MgCdO2 [Pmmn]; DFT-LDA (remark: doubtful: it includes the strain energy of another functional's geometry); total-energy difference E − E_R-3m: 10.56 meV/atom
ZrSe2 [P63/mmc]; r2SCAN+D3(BJ); total-energy difference E − E_R-3m: 159.0 meV/atom